DFT (r2SCAN) predicts that interstitial vanadium diffusion in tungsten nitride W$_2$N [I4$_1$/amd, No. 141] has a Bader charge of V (in the lowest state) of 0.64 e, a magnetic moment of V (in the lowest state) of 0 μB, a relaxation volume (in the lowest state) of 19.7 Å³, a shortest V-N distance (in the lowest state) of 2.11 Å and a shortest V-W distance (in the lowest state) of 2.21 Å.

DFT (r2SCAN) gives an added V atom in a-Ru$_{70}$Ta$_{30}$ (starting positions at the largest voids, after relaxation, mean over sites) (remark: a learned potential made the glass) a Bader charge of V (at rest) of 0.97 e, a Bader volume of V (at rest) of 9.8 Å³, a magnetic moment of V (at rest) of 0 μB and a distance from V to its nearest atom (at rest) of 2.33 Å.

r2SCAN+rVV10 predicts that one V atom on suspended single-layer 1H-WSe$_2$ with a vacancy cluster of one W plus its six nearest-neighbour Se atoms (at the site where it adsorbs) has a Bader charge of V of 1.03 e, a Hirshfeld moment of V of 1.30 μB, a net spin moment of 1 μB, a shortest V-Se distance of 2.39 Å and a shortest V-W distance of 2.52 Å.

DFT (r2SCAN) gives interstitial vanadium diffusion in titanium aluminum nitride TiAlN$_2$ [I4$_1$/amd, No. 141] (atomically ordered alloy) a Bader charge of V (in the lowest state) of 1.16 e, a magnetic moment of V (in the lowest state) of 0.38 μB, a relaxation volume (in the lowest state) of 20.6 Å³, a shortest V-N distance (in the lowest state) of 1.95 Å, a shortest V-Al distance (in the lowest state) of 2.22 Å and a shortest V-Ti distance (in the lowest state) of 2.38 Å.

DFT (r2SCAN) predicts that a vanadium interstitial in tantalum nitride Ta$_5$N$_6$ [P6$_3$/mcm, No. 193] has a Bader charge of V of 1.46 e, a magnetic moment of V of 2.04 μB, a relaxation volume of 4.9 Å³ and a shortest V-N distance of 2.15 Å.